Computed values

PBEsol run on zinc-blende Ge0.5Si0.5 in No. 216, Nb_Ge center, ordered model, q = +1, Nb relaxed off-site (remark: from a small supercell, whose images affect the defect strongly) finished: minimum principal value of the onsite force-constant tensor Φ_ii of the niobium atom = 7.5 eV/Å², middle eigenvalue of the on-site force-constant matrix of Nb = 16.6 eV/Å², on-site force constant of Nb along the stiffest direction = 16.6 eV/Å²
LAK + Boltzmann transport with a constant mean free path run on HP-LaPtSn, r2SCAN lattice parameters and atomic positions (remark: the same calculation in r2SCAN missed its lab check; the mean Hall coefficient's sign depends on the scattering that is assumed; so anisotropic that a polycrystal's value can lie far from the mean) finished: 295 K ordinary Hall coeff. (low field, B along a, − for electrons, + for holes) = -1.92 ×10⁻¹⁰ m³/C, ordinary part of the weak-field Hall coefficient at 295 K for H//c (R_H < 0 if electron-like) = -24.3 ×10⁻¹⁰ m³/C, direction-averaged ordinary low-field Hall coefficient R_H at 295 K (negative for electrons) = -9.39 ×10⁻¹⁰ m³/C